First-principles data

As measured, MoS2 (P63/mmc) has an electron affinity of 4 eV. r²SCAN predicts that a two-dimensional structure of 3R-MoS2 (R3m, #160) (1 layer) has an EA of 4.26 eV.
PBE gives the point defect Se_{Te} in a sheet of WTe2 (1 in 24) an EA of 3.43 eV.
HSE06 gives an Al2InSbAs2(100) slab (Imm2, #44) (8.4 Å film) an EA of 3.82 eV.
HSE06@PBE predicts that a two-dimensional structure of 3R-WS2 (R3m, #160) (1 layer) has an EA of 3.34 eV.